DFT results

Crystal & Symmetry & System & Theory & Remark & Result & experiment \\
\hline
RuRhAl$_2$ & P4/mmm & uniaxially strained by +1% along [110] & PBE & without LO-TO splitting & highest optical phonon frequency at Γ 370 cm⁻¹ & - \\
GaAlAsSb & P3m1 & - & PBEsol & - & arithmetic mean of the Voigt and Reuss shear moduli 34.04 GPa; Young's modulus (Voigt–Reuss–Hill average) 86.02 GPa; C11 111.7 GPa; C12 40.63 GPa; C13 28.13 GPa & - \\
cubic perovskite BaNbO$_3$ & - & - & PBEsol & - & electronic density of states near the Fermi level (within about 0.2 eV) 0.240 states/eV per atom; arithmetic mean of the Voigt and Reuss shear moduli 96.27 GPa; Young's modulus (Voigt–Reuss–Hill average) 246.6 GPa; C11 353.8 GPa; C12 104.2 GPa; C44 80.85 GPa & - \\
GaS (gallium(II) sulfide) & - & 2D sheet & LDA & without LO-TO splitting & highest optical phonon frequency at Γ 371 cm⁻¹ & - \\
TePF & P-6m2 & - & LDA & - & electronic density of states near the Fermi level (within about 0.2 eV) 0.422 states/eV per atom & - \\
rutile-type silicon dioxide & - & - & r2SCAN & - & B$_0$ 310 GPa & bulk modulus = 300 GPa (stishovite, adiabatic, derived from shock data, shock Hugoniot data) \\
PdNi$_3$ & Cmmm & uniaxially strained by +1% along [001] & PBEsol & - & theoretical VBM–CBM gap 0.00 eV & - \\
Al$_5$B$_2$N$_7$ & R3m & - & PBEsol & - & effective mass of electrons 0.39 m_e & - \\
VCrCl$_6$ & - & 2D sheet, uniaxial ΔL/L$_0$ = +0.5% along the in-plane direction orthogonal to a shortest lattice vector & PBEsol & - & highest spin magnetic moment among all atomic sites 2.862 μ_B & - \\
RhPtAl2 & P4/mmm & - & PBEsol & - & lattice parameter a 3.090 angstrom; cell length c 5.754 angstrom; ρ 10.64 g cm⁻³; nearest-neighbor distance averaged over all atoms 2.606 angstrom; shortest Pt–neighbor distance in the first coordination shell 2.636 angstrom; distance from platinum to the furthest atom in its first coordination sphere 3.090 angstrom & - \\
Hg4PbSiP4 & Amm2 & - & r2SCAN & doubtful: it includes the strain energy of another functional's geometry & enthalpy of formation 0.22 eV atom⁻¹ & - \\
MgFeO2 & P4/mmm & - & r2SCAN & - & magnetic moment 0.81 Bohr magnetons per atom & - \\
ScCuSTe & Pmm2 & - & PBEsol & - & mean atomic volume 20.7 A^3/atom & - \\
L12 AuCu$_3$ & - & (001) biaxial strain, ε = +0.8% & PBEsol & - & electronic density of states near the Fermi level (within about 0.2 eV) 0.285 states/eV per atom; ΔE vs. the undeformed cell 0.633 meV/atom; mean in-plane normal stress in the tension-positive convention 1.015 GPa & - \\
LaBiAl2O6 & P-3m1 & - & MACE-MPA-0+D3(BJ) (machine-learned potential) & - & arithmetic mean of the Voigt and Reuss shear moduli 28.43 GPa; Young's modulus (Voigt–Reuss–Hill average) 80.42 GPa; C11 151.8 GPa; C12 149.4 GPa; C13 144.4 GPa; C33 289.6 GPa & - \\
L12 TiPt$_3$ & Pm-3m & - & PBEsol & - & C44 156.2 GPa; ν$_H$ 0.298; polycrystalline longitudinal sound velocity 4.949 km s⁻¹; v$_t$ (polycrystal) 2.655 km s⁻¹; Debye temperature Θ$_D$ from the average sound velocity 359.5 K & - \\